Simulation summary

compound; space group; case; method; σ_ideal (tension ∥ c) [GPa]; ε at σ_max in tension [%]
Nb5O7; P4/mmm, tetragonal; along: 0 0 1; r²SCAN; 50.1; 20
LaCuO2; P4/mmm, tetragonal; along: 0 0 1; r²SCAN; 38.5; 40
VOs2; I41/amd, tetragonal; along: 0 0 1; r²SCAN; 33.7; 16
TaIr2; I41/amd, tetragonal; along: 0 0 1; r²SCAN; 33.5; 12